Relaxed structures from a DFT study of CoCp2 adsorbed on bare monoclinic ZrO2(-111)

They can include metastable forms and reference structures, such as a clean host or a free molecule. Learned potentials proposed many of the starting structures, and made any amorphous part.

A slab (C10CoH10O72Zr36, net moment 1 μB), relaxed in r2SCAN+rVV10 with the first 36 atoms held:
129
Lattice="11.9703 0 0 -4.9808 11.1149 0 0 0 30" pbc="T T F"
O 8.003 3.232 5
O 2.352 6.937 5
O -3.298 10.642 5
O 10.682 0.442 5.446
O 5.032 4.147 5.446
O -0.619 7.852 5.446
O 4.436 0.532 5.537
O -1.214 4.237 5.537
O 5.106 7.942 5.537
O 8.232 0.659 5.926
Zr 9.528 2.347 5.899
O 2.582 4.364 5.926
Zr 3.877 6.052 5.899
O -3.069 8.069 5.926
Zr -1.773 9.757 5.899
O 1.8 2.027 6.142
O 8.12 5.732 6.142
O 2.47 9.437 6.142
Zr 3.832 2.599 6.155
Zr -1.819 6.304 6.155
Zr 4.501 10.009 6.155
Zr 6.307 0.128 6.431
Zr 0.589 0.353 6.428
Zr 0.657 3.833 6.431
Zr 6.909 4.058 6.428
Zr 6.976 7.538 6.431
Zr 1.258 7.763 6.428
O 5.876 2.143 6.948
O 0.226 5.848 6.948
O 6.546 9.553 6.948
O -0.562 2.257 7.149
O 5.758 5.962 7.149
O 0.108 9.667 7.149
O 8.593 3.098 7.498
O 2.943 6.803 7.498
O -2.708 10.508 7.498
O 3.774 2.96 8.136
O -1.874 6.656 8.139
O 4.445 10.375 8.138
O 6.694 0.214 8.512
O 1.043 3.921 8.51
O 7.364 7.624 8.509
O 0.242 0.304 8.737
O 6.562 4.009 8.737
O 0.913 7.712 8.738
Zr 6.207 9.48 9.047
Zr 5.542 2.072 9.06
Zr -0.107 5.769 9.05
O 4.254 0.469 9.209
O -1.401 4.178 9.207
O 4.917 7.886 9.185
Zr -0.274 2.292 9.285
Zr 6.041 5.996 9.286
Zr 0.395 9.699 9.286
Zr 8.614 3.597 9.521
Zr 2.968 7.318 9.515
Zr -2.682 11.018 9.515
O 9.748 1.722 9.609
O 4.093 5.434 9.613
O -1.564 9.128 9.591
Zr 8.445 0.135 9.764
Zr 2.806 3.83 9.762
Zr -2.849 7.539 9.751
O 1.782 1.892 10.073
O 8.101 5.591 10.074
O 2.453 9.307 10.073
O 7.304 1.981 10.297
O 1.649 5.684 10.302
O -4.006 9.387 10.295
O 4.542 2.941 10.658
O -1.079 6.65 10.672
O 5.229 10.346 10.67
O -0.234 2.821 11.303
O 6.081 6.558 11.296
O 0.405 10.166 11.31
O -2.393 11.041 11.648
O 8.915 3.636 11.675
O 3.255 7.358 11.657
O 8.107 0.064 11.87
O 2.477 3.762 11.877
O -3.18 7.462 11.852
Zr 7.761 5.548 12.342
Zr 1.44 1.838 12.372
Zr 7.686 2.077 12.418
Zr 2.042 5.78 12.38
Zr 2.105 9.255 12.378
Zr -3.615 9.472 12.374
O 6.514 3.897 12.518
O 0.229 0.169 12.645
Zr 5.186 10.72 12.648
Zr 4.508 3.293 12.667
Zr -1.137 7.007 12.653
O 0.899 7.581 12.69
O 5.733 1.529 12.761
Zr -1.169 3.556 12.895
O 0.115 5.248 12.896
Zr 5.136 7.268 12.898
O 6.44 8.954 12.922
Zr -0.523 10.965 12.887
O 9.613 1.637 13.249
O 3.902 5.398 13.293
O -1.753 9.07 13.284
O 3.296 1.725 13.361
O -2.342 5.46 13.364
O 3.979 9.168 13.37
O 0.347 2.665 13.808
O 6.662 6.358 13.795
O 1.009 10.097 13.809
C 7.488 2.691 15.317
H 8.553 2.861 15.261
H 6.622 4.768 15.28
C 6.474 3.707 15.428
C 6.871 1.444 15.609
C 5.209 3.062 15.593
H 7.347 0.476 15.65
H 4.258 3.558 15.731
C 5.47 1.677 15.796
H 4.735 0.917 16.016
Co 6.539 2.706 17.211
H 9.019 3.369 18.461
H 7 5.151 18.495
C 7.986 3.147 18.677
C 6.905 4.091 18.678
H 7.966 0.936 18.905
C 7.431 1.874 18.899
C 5.7 3.41 19.02
C 6.01 2.033 19.089
H 4.72 3.851 19.104
H 5.311 1.23 19.273

A slab (C10CoH10O72Zr36, net moment 1 μB), relaxed in r2SCAN+rVV10 with the first 36 atoms held:
129
Lattice="11.9703 0 0 -4.9808 11.1149 0 0 0 30" pbc="T T F"
O 8.003 3.232 5
O 2.352 6.937 5
O -3.298 10.642 5
O 10.682 0.442 5.446
O 5.032 4.147 5.446
O -0.619 7.852 5.446
O 4.436 0.532 5.537
O -1.214 4.237 5.537
O 5.106 7.942 5.537
O 8.232 0.659 5.926
Zr 9.528 2.347 5.899
O 2.582 4.364 5.926
Zr 3.877 6.052 5.899
O -3.069 8.069 5.926
Zr -1.773 9.757 5.899
O 1.8 2.027 6.142
O 8.12 5.732 6.142
O 2.47 9.437 6.142
Zr 3.832 2.599 6.155
Zr -1.819 6.304 6.155
Zr 4.501 10.009 6.155
Zr 6.307 0.128 6.431
Zr 0.589 0.353 6.428
Zr 0.657 3.833 6.431
Zr 6.909 4.058 6.428
Zr 6.976 7.538 6.431
Zr 1.258 7.763 6.428
O 5.876 2.143 6.948
O 0.226 5.848 6.948
O 6.546 9.553 6.948
O -0.562 2.257 7.149
O 5.758 5.962 7.149
O 0.108 9.667 7.149
O 8.593 3.098 7.498
O 2.943 6.803 7.498
O -2.708 10.508 7.498
O 3.776 2.95 8.139
O -1.875 6.669 8.138
O 4.443 10.369 8.137
O 6.693 0.216 8.51
O 1.044 3.918 8.509
O 7.362 7.623 8.513
O 0.241 0.304 8.737
O 6.563 4.006 8.738
O 0.911 7.713 8.737
Zr -0.113 5.774 9.048
Zr 5.543 2.063 9.05
Zr 6.21 9.482 9.06
O 4.249 0.472 9.208
O -1.404 4.18 9.187
O 4.922 7.879 9.211
Zr -0.28 2.291 9.286
Zr 6.044 5.994 9.285
Zr 0.395 9.702 9.286
Zr 8.618 3.612 9.515
Zr 2.967 7.311 9.515
Zr -2.687 11.008 9.521
O 9.742 1.729 9.612
O 4.085 5.423 9.59
O -1.554 9.131 9.607
Zr 8.456 0.125 9.764
Zr 2.801 3.833 9.752
Zr -2.857 7.544 9.764
O 1.78 1.886 10.074
O 8.103 5.601 10.073
O 2.449 9.301 10.074
O 7.299 1.978 10.302
O 1.642 5.681 10.296
O -3.997 9.391 10.297
O 4.571 2.945 10.672
O -1.092 6.642 10.671
O 5.212 10.352 10.659
O -0.241 2.849 11.297
O 6.053 6.457 11.31
O 0.43 10.225 11.305
O 3.254 7.333 11.648
O 8.903 3.652 11.658
O -2.388 11.045 11.674
O 8.125 0.056 11.878
O 2.469 3.756 11.853
O -3.194 7.473 11.869
Zr 1.439 1.842 12.345
Zr 7.691 2.074 12.381
Zr 7.752 5.55 12.379
Zr 2.032 5.766 12.374
Zr 2.106 9.246 12.372
Zr -3.618 9.486 12.414
O 0.194 0.189 12.525
Zr -1.138 7.014 12.649
O 0.896 7.577 12.648
Zr 4.512 3.3 12.653
O 6.548 3.874 12.694
Zr 5.175 10.7 12.67
O 6.4 8.936 12.757
O 5.763 1.541 12.895
Zr -1.187 3.562 12.898
O 0.116 5.248 12.919
Zr 5.125 7.258 12.886
Zr -0.504 10.963 12.898
O 9.55 1.692 13.294
O 3.896 5.364 13.284
O -1.7 9.051 13.259
O 3.306 1.754 13.365
O -2.343 5.463 13.371
O 3.962 9.13 13.358
O 0.339 2.654 13.797
O 6.658 6.393 13.809
O 1.015 10.074 13.809
H 0.109 1.1 15.296
H -2.814 10.463 15.3
C 0.027 0.031 15.44
C -3.863 10.209 15.351
C 7.581 8.916 15.604
C 5.803 10.408 15.574
H 8.13 7.987 15.651
H 4.814 10.826 15.702
C 6.165 9.044 15.776
H 5.488 8.226 15.976
Co 7.116 10.135 17.219
H 0.497 1.468 18.528
H -2.443 10.826 18.58
C 0.408 0.407 18.705
C -3.482 10.591 18.747
C -4.029 9.31 18.944
H 10.18 0.138 19.032
H -3.486 8.378 18.974
C 6.188 10.824 18.991
C 6.511 9.451 19.07
H 5.814 8.64 19.22
